PBEsol on r2SCAN geometries predicts that interstitial O (2.0 Å into the monoclinic HfO2(010) from the electrode's outer plane; nearest its centre are O at 0.0 Å, Hf at 2.0 Å and Ti at 2.1 Å) in a stack of monoclinic HfO2(010) slab contacted on both sides by TiN(001), with a surplus of 3.7 O atoms nm⁻² (remark: atoms' shifts narrowly missed their lab check; one small model of the interface; includes a wider rearrangement of the stack) has a defect-induced O 1s XPS binding energy shift in the initial-state approximation for the one atom of the lower-valued of 2 types located 2.6 Å from the center of the defect of 0.09 eV, a defect-induced initial-state O 1s binding-energy shift for one atom 2.6 Å from the defect center (higher-valued of 2 site types at that distance) of 0.22 eV, a defect-induced N 1s core-level binding-energy shift without final-state effects, for an individual atom 2.8 Å from the defect centre of 0.04 eV, a defect-induced O 1s core-level binding-energy shift without final-state effects, for an individual atom 3.0 Å from the defect centre of 0.03 eV, a defect-induced O 1s core-level binding-energy shift without final-state effects, for an individual atom 3.2 Å from the defect centre of -0.05 eV and a defect-induced O 1s core-level binding-energy shift without final-state effects, for an individual atom 3.3 Å from the defect centre of 0.07 eV.

B2GP-PLYP-D3(BJ)//ωB97X-D3(BJ) predicts that the appearance of Cl⁺ from gaseous YCl3(OH2) under electron impact (co-products: YCl2(OH2) + 2 e⁻) (remark: not checked against measurements) has a thermochemical threshold Eth(0 K) of 18.50 eV.

rev-vdW-DF2//r2SCAN+rVV10 predicts that the reaction aniline → NHPh* + H* (by N-H scission) on clean (111) facet of Cu (lateral cell area: 0.88 nm²) (remark: not checked against measurements) has an energy of the adsorbed products relative to the separated reactants, with surface annealing of -0.26 eV.

r2SCAN+rVV10 gives H2O adsorbed on 4H-SiC(000-1), with one H on each top C atom (coverage 1.02 per nm², intact) a q_ads (Bader, net) of -0.02 e and a vacuum level shift upon adsorption of 0.24 eV.

r2SCAN+rVV10//rev-vdW-DF2 predicts that the reaction H2O* → OH* + H* on Si-terminated CoSi2(111) precovered with 10.8 O per nm² (1.12 nm² cell) (remark: the same calculation in rev-vdW-DF2 missed its lab check on clean surfaces' barriers; the layer has a lower arrangement that the search missed; the barrier may be too high, as the path starts above the reactants' lowest state; the surface itself rearranges; counts from the reactant's rearranged layer; the top may be too high, as its layer is in a higher form than the reactant's; may include a further rebuilding of the surface) has a transition-state level on the energy profile, with the gas-phase reactant as zero of 0.74 eV and a change in transition-state energy from the clean surface, with both energies relative to the gas of 0.82 eV.

r2SCAN+rVV10 predicts that a pseudomorphic W overlayer on Pd(100) has a lattice mismatch strain with respect to the film's own bcc (100) (positive for a film in tension) of -13.0 % and an epitaxial strain relative to fcc (100) at the same volume per atom (positive = tensile) of -2.3 %.

BEEF-vdW on rescaled rev-vdW-DF2 geometries predicts that the Ti(0001) slab with a single Br-for-Ti substitution at 2.2 Å depth (remark: the same calculation in rev-vdW-DF2 missed its lab check on pure metals; magnetic, but relaxed without spin) has an energy to replace one titanium atom with bromine, referred to gaseous HBr less half a molecule of H2 and to solid titanium of 1.43 eV and a solute segregation energy (zero at the corresponding site 4.5 Å deep, negative where this site is more stable) of 0.34 eV.

r2SCAN on HSE06 geometries gives interstitial Ru in monoclinic HfO2 [P21/c] (charge -1, spin 1/2, about C1 symmetry, nucleus: O with 3 Hf at 2.06 to 2.14 Å, 2.83 Å from the atom with the most spin) (remark: this charge is never the stable one) an electric quadrupole interaction constant eQV_zz/h of O-17 of 0.91 MHz and a spin density integrated over the atom's Voronoi cell of 0.031 electrons.

CCSD(T)//ωB97X-D3(BJ) predicts that the gas-phase DEA reaction CHBr2 + e⁻ → CBr2 + H⁻ (remark: not checked against measurements) has a thermochemical threshold Eth(0 K) of 2.95 eV.

scalar-relativistic LDA gives a free pair of neutral sulfur and osmium atoms (lowest state found, referenced to the free atoms) (remark: not checked against measurements) an interatomic potential energy U(r) at r = 0.7 Å of 540.4 eV, an interatomic potential energy U(r) at r = 0.8 Å of 326.4 eV and an interatomic potential energy U(r) at r = 0.9 Å of 197.9 eV.

r2SCAN+rVV10 gives perovskite SrTiO3 with 1 Hf for Ti in 4 formula units ((111) film at -2% biaxial strain, space group P1, pseudocubic axes a ≤ b ≤ c) (remark: not checked against measurements; for one orientation of the dopants; the cell is polar, so this may be a frozen ferroelectric's response; omits the quantum motion that keeps real SrTiO3 non-polar; includes local shifts around the defects) a formal-charge ionic polarization of 6.2 μC/cm2.

HSE06-D3(BJ)//r2SCAN+rVV10 predicts that the reaction TiCl3* + F* + HCl(g) → TiCl4* + HF(g) at a top Ti atom (originally bonded to 4 O and 2 F) on fluorinated anatase TiO2(101), with 10.3 F per nm² (lateral cell area of 1.16 nm²) (remark: not checked against measurements; a state may be metastable) has a reaction energy of the ligand uptake step of 0.14 eV.

r2SCAN gives a Sc_Al center in alpha-aluminum(III) oxide (charge 0, atom: O with 3 Al at 1.84 to 1.98 Å and 1 Sc at 2.13 Å, 2.1 Å from the defect) a ground-state Bader charge of O of -1.61 e and an O Bader charge variation ΔQ with respect to the perfect lattice of 0.06 e.

RPBE//rev-vdW-DF2 predicts that the reaction Al(C2H5)3* → Al(C2H5)2* + C2H5* on Al/Ni-terminated NiAl(110) precovered with 1.8 (Cp) per nm² (simulation cell of 1.64 nm² in the surface plane) (remark: only an estimate, as no saddle converged; the clean surface's cell may differ in width) has a change in transition-state energy from the clean surface, with both energies relative to the gas of 0.15 eV.

r2SCAN+rVV10 predicts that a regular Si-N bond near the interface of nitrided SiO2 on the polar faces of 4H-SiC (0.3 Å into the amorphous SiO2 from interface 1, the Si face, (0001), of 4H-SiC against nitrided SiO2, total charge 0, reaction: Si-N + H2 → Si-H + H-N) (remark: one path at one site in one model; not checked against measurements) has an energy change from the isolated neutral site and gaseous H2 to the initial state of 0.48 eV and an EFS relative to neutral site + H2(g) of 1.24 eV.

r2SCAN+rVV10 predicts that the reaction aniline → NHPh* + H* (dissociative adsorption) on unpassivated Ru(0001) surface (1.01 nm² slab cell) (remark: not checked against measurements) has an adsorption energy before reaction, E(adsorbed) − E(separated) of -3.48 eV, an energy change on going from the separated reactants to the product of -3.20 eV and an energy of the product at the best site found, relative to the separated reactants of -3.53 eV.